Simulation summary

r2SCAN shifted to the HSE06 gap predicts that SnZn2GeN4 in I-4 has a theoretical optical absorption onset relative to E_g of 0.01 eV, a photon energy hν at the 10 per micron onset of direct absorption of 3.06 eV, a direct contribution to the absorption coefficient at 589 nm of 2.8 per μm and an ideal PCE at 0.5 μm absorber thickness (direct transitions only) of 21.6 %. r2SCAN+rVV10 shifted to the HSE06 gap gives As2Se2S in C2/m a theoretical optical absorption onset relative to E_g of 0.15 eV, a photon energy hν at the 10 per micron onset of direct absorption of 1.94 eV, a direct contribution to the absorption coefficient at 589 nm of 19 per μm and an ideal PCE at 0.5 μm absorber thickness (direct transitions only) of 28.9 %. r2SCAN+rVV10 shifted to the HSE06 gap gives Sr2AuP in R3m a theoretical optical absorption onset relative to E_g of 0.16 eV, a photon energy hν at the 10 per micron onset of direct absorption of 1.59 eV, a direct contribution to the absorption coefficient at 589 nm of 14 per μm and an ideal PCE at 0.5 μm absorber thickness (direct transitions only) of 24.1 %. r2SCAN+rVV10 shifted to the HSE06 gap gives C26H18Cl6N2O2 in P-1 a theoretical optical absorption onset relative to E_g of 0.03 eV, a photon energy hν at the 10 per micron onset of direct absorption of 2.77 eV, a direct contribution to the absorption coefficient at 589 nm of 0.00 per μm and an ideal PCE at 0.5 μm absorber thickness (direct transitions only) of 6.2 %. r2SCAN+rVV10 shifted to the HSE06 gap gives cesium monoxide (Cs2O) in P-3m1 a theoretical optical absorption onset relative to E_g of 0.66 eV, a photon energy hν at the 10 per micron onset of direct absorption of 3.38 eV, a direct contribution to the absorption coefficient at 589 nm of 0.00 per μm and an ideal PCE at 0.5 μm absorber thickness (direct transitions only) of 5.0 %. r2SCAN+rVV10 shifted to the HSE06 gap predicts that NpTlNaS3 in P21/m has a theoretical optical absorption onset relative to E_g of 0.36 eV, a photon energy hν at the 10 per micron onset of direct absorption of 2.39 eV, a direct contribution to the absorption coefficient at 589 nm of 1.8 per μm and an ideal PCE at 0.5 μm absorber thickness (direct transitions only) of 18.8 %. r2SCAN shifted to the HSE06 gap + spin-orbit coupling gives Bi2CaBa2 in Ibam a theoretical optical absorption onset relative to E_g of 0.11 eV, a photon energy hν at the 10 per micron onset of direct absorption of 1.77 eV, a direct contribution to the absorption coefficient at 589 nm of 27 per μm and an ideal PCE at 0.5 μm absorber thickness (direct transitions only) of 23.7 %. r2SCAN+rVV10 shifted to the HSE06 gap gives C11H11F5O3S in P-1 a theoretical optical absorption onset relative to E_g of 0.09 eV, a photon energy hν at the 10 per micron onset of direct absorption of 3.40 eV, a direct contribution to the absorption coefficient at 589 nm of 0.00 per μm and an ideal PCE at 0.5 μm absorber thickness (direct transitions only) of 1.9 %.